At the PBEsol on HSE06 geometries level, interstitial Cu in monoclinic HfO2 in P21/c (charge 0, spin 1/2, about C1 symmetry, nucleus: Hf with 7 O at 2.08 to 2.30 Å and 1 Cu at 2.57 Å, 2.57 Å from the atom with the most spin) (remark: this charge is never the stable one) shows a net spin on the atom (in its Voronoi cell) of 0.134 electrons. According to optB88-vdW//r2SCAN+rVV10, the reaction Ru(tmm)(CO)3 → Ru(tmm)(CO)2* + CO (Ru(tmm)(CO)3 = tricarbonyl(trimethylenemethane)ruthenium) at a full inhibitor layer of bis(dimethylamino)dimethylsilane (bound by SiMe2(NMe2)2 + H* → SiC4H12N* + C2H7N; 2.3 per nm²), less one molecule per cell, on hydroxylated m-ZrO₂(1̄11) with 4.5 bridging OH/nm² (supercell area of 1.33 nm²) (remark: not checked against measurements) has a reaction energy (from the separated reactants to the adsorbed products) of -0.11 eV and a reaction energy (from the separated reactants to the separated products) of 0.08 eV. At the ωB97M-V/SMD//B3LYP-D4 level, the cleavage of the Ge–Si bond by NH₃ in water for the GeH₂(SiH₃)-SiH₃ cluster model of SiGe (microsolvated by 3 additional H2O, c(etchant) = 1 mol/L, direct path without an adduct) (remark: this method missed its lab check; no saddle was found, so a constrained structure stands in for it) shows an electronic energy of the first transition state relative to the separated reactants (Ge-N forms and Ge-Si breaks) of 114.0 kJ/mol. According to optB88-vdW//rev-vdW-DF2, the reaction cyclo[C(CH3)N(CH3)SiHN(CH3)]* → SiHN(C(CH3)(NCH3))(CH3)* on Ir(111) (remark: the same calculation in rev-vdW-DF2 missed its lab check) has an activation barrier from the adsorbed reactant of 0.86 eV. According to rev-vdW-DF2, Ti(C₆H₆) bound to the Si-terminated (210) face of TiSi (unit cell with b < c < a) (remark: this method missed its lab check) has a formation energy (against Ti(s), CH4(g) and H2(g)) of 5.10 eV. According to ωB97M-V/SMD//B3LYP-D4, F⁻ attack on Si(OH)₂F-OH with Si–O bond breaking in aqueous medium (3 additional explicit water molecules, 1 M etchant, associative mechanism) (remark: this method missed its lab check; the change with temperature is unreliable) has a Gibbs energy barrier at 80 °C (largest rise from the reactants or any minimum reached first) of 86.9 kJ/mol and a log10 of the Eyring rate per bond in s⁻¹ (80 °C, 1 mol/L of etchant) of 0.0. At the PBE0-D3(BJ)//ωB97X-D3(BJ) level, gaseous AlMe2(nBu) (name: butyldimethylaluminium) (remark: not checked against measurements; the ion is at best metastable) shows an adiabatic electron affinity of 0.04 eV and an anion vertical detachment energy of 0.77 eV. At the HSE06 level, W2NiP3 in C2/m (r2SCAN structure, axes b < c < a) shows a mean Fermi velocity of 4.42 ×10⁵ m/s. At the rev-vdW-DF2//r2SCAN+rVV10 level, tricarbonyl(1,3-cyclohexadiene)ruthenium adsorbed on α-cristobalite SiO2(101) with 2.4 OSiMe3 and 2.4 OH per nm² (0.61 intact molecules per nm²) (remark: not checked against measurements; distant slab atoms move, so it may depend on the cell's size; one of several forms of this termination) shows an adsorption energy (negative if bound) of -0.50 eV. At the r2SCAN+rVV10 level, m-phase ZrO₂ (P21/c) containing lanthanum at 12.5% and tantalum at 12.5% of all cations (cell and ions relaxed to zero stress, single Zr₂₄La₄Ta₄O₆₄ SQS cell) shows a mean Born effective charge of La of 4.32 e, a mean Born effective charge of Zr of 5.34 e, a mean Born effective charge of Ta of 6.35 e and a mean Born effective charge of O of -2.67 e. According to optB88-vdW//rev-vdW-DF2, HCO surface species on a Mo₃Si(110) slab with silicon termination (remark: the same calculation in rev-vdW-DF2 missed its lab check) has a formation energy (against CH4(g), H2O(g) and H2(g)) of 1.43 eV. At the rev-vdW-DF2 level, SiH4 adsorbed on bare Ni(111) (coverage 1.20 per nm², reacted: split into SiH3 (on Ni) and H (on Ni), 1 Si-H bond opened) (remark: the same calculation in r2SCAN+rVV10 missed its lab check) shows a reactive adsorption energy from the gas (negative if exothermic) of -2.20 eV. According to DD-PBE0, interstitial O in amorphous In-Ga-Zn oxide (In:Ga:Zn = 3:1:1) (at a site where it rests at charge 0 as a peroxide ion, with O bonded to In at 2.19 Å, In at 2.24 Å, and O bonded to Zn at 2.05 Å, In at 2.21 Å, In at 2.22 Å) (remark: a learned potential made the glass; not checked against measurements, and a related check on crystals missed; a single hole may be bound too weakly; one site in one model) has an effective correlation energy U of -0.54 eV. According to PBE0-D3(BJ)//ωB97X-D3(BJ), dissociative attachment of a free electron to an isolated SiF molecule to form Si⁻ and F (remark: not checked against measurements) has a thermochemical threshold energy at 0 K of 4.50 eV. According to RPBE on r2SCAN geometries, Cu migration by the vacancy mechanism in Ti2CN in I41/amd (an ordered alloy, on Ti's site, paired with a vacancy of Ti) (remark: the same calculation in r2SCAN missed its lab check) has an activation energy of diffusion at a fixed vacancy concentration of 3.20 eV. At the HSE06 level, an O vacancy holding one H in amorphous In2O3 (mean over sites) (remark: a learned potential made the glass; not checked against measurements) shows a reaction energy per H of filling the vacancy from H2 gas (negative if favourable) (charge 0 when empty and +1 when filled, Fermi level at the conduction band minimum) of -0.75 eV and a reaction energy per H of filling the vacancy from H2 gas (negative if favourable) (charge +2 when empty and +1 when filled, Fermi level at the conduction band minimum) of 0.25 eV. At the CCSD(T)//ωB97X-D3(BJ) level, gaseous WHCl (name: chlorohydridotungsten) (remark: not checked against measurements) shows a vertical ionization energy of 8.34 eV, an adiabatic ionization energy of 8.18 eV, a vertical electron affinity of 1.02 eV, an adiabatic electron affinity of 1.46 eV and an anion vertical detachment energy of 1.99 eV. At the RPBE//r2SCAN+rVV10 level, the reaction Si3H8(g) + H* → SiH3* + Si2H6(g) (exchange with a surface group; the molecule's Si atom gives one of its own H atoms to the leaving group, and takes the surface's) at a surface Si atom on H-covered Si(110) (1.25 nm² cell) (remark: not checked against measurements) shows an activation barrier (from the adsorbed state) of 1.70 eV, a transition-state energy (relative to the separated reactants) of 1.92 eV, a reverse barrier (from the adsorbed products) of 1.67 eV and an overall barrier (largest rise from any state to a later one, desorption included) of 1.92 eV. At the DD-r2SCAN level, the (v_O + v_Zr) complex in zirconium silicate (ZrSiO₄) in I4₁/amd (ground-state configuration in each charge state) (remark: not checked against measurements) shows a relaxation volume (charge -2, Fermi level at the valence band top) of 8.9 Å³, a relaxation volume (charge -2, Fermi level at the conduction band bottom) of 0.3 Å³, a slope of the formation energy with tensile biaxial strain in the (001) plane (charge -2, Fermi level at the valence band top) of -82 meV/%, a slope of the formation energy with tensile strain under uniaxial stress along [100] (charge -2, Fermi level at the valence band top, minimum over orientations) of -74 meV/% and a slope of the formation energy with tensile strain under uniaxial stress along [100] (charge -2, Fermi level at the valence band top, maximum over orientations) of -4 meV/%. According to ωB97M-V//ωB97X-D3(BJ), the gas-phase dissociative ionization e⁻ + SnMe3(tBu) → SnMe2(tBu) + CH3⁺ + 2 e⁻ (remark: not checked against measurements) has a thermochemical threshold energy at 0 K of 12.72 eV. At the r2SCAN ΔSCF on r2SCAN+rVV10 geometries level, a surface W atom (bonded to 10 W, and to S of the adsorbate; level with the adsorbate-free surface's top heavy atom; one of 2 alike) beside reacted MeSH (split into CH3S (on W) and H (on W)) on adsorbate-free W (110) facet (surface concentration Γ = 0.88 nm⁻²) (remark: its lab check passed, but had no case like this; other products may be lower) shows a core-level W 4f7/2 binding energy (from the Fermi level, calibrated to one measured line) of 31.18 eV, a core-level W 4f7/2 binding-energy shift (relative to the substrate's own line) of -0.21 eV, an initial-state part of the W 4f7/2 shift (relative to the substrate's own line) of -0.04 eV and a final-state (screening) part of the W 4f7/2 shift (relative to the substrate's own line) of -0.17 eV. According to DD-RSH-CAM, a B_S center in cubic cadmium sulfide in F4̄3m has a transition level above valence band (+3/+1) of 1.85 eV, a transition level below conduction band (+3/+1) of 0.83 eV, a transition level above valence band (+1/-1) of 2.27 eV and a transition level below conduction band (+1/-1) of 0.41 eV. According to rev-vdW-DF2, HBr adsorbed on Mo(110)-(2×1)-O with 0.5 ML O in threefold hollows (coverage 0.89 per nm², reacted: split into Br (on Mo) and H (on Mo), 1 Br-H bond opened) (remark: not checked against measurements) has a reactive adsorption energy from the gas (negative if exothermic) of -2.05 eV. At the ωB97X-D3(BJ) level, TS(SiHCl₃ + SiH₂Cl₂ → SiHCl₂SiHCl₂ + HCl, gas-phase silylation) (singlet reaction channel) shows a magnitude of the imaginary frequency of 1036 cm-1, a Si-H distance (additional bond between the two reactants) of 1.69 Å, a Si-H Mayer bond order (additional bond between the two reactants) of 0.29 and a total Hirshfeld charge on the first reactant's atoms of -0.12 e.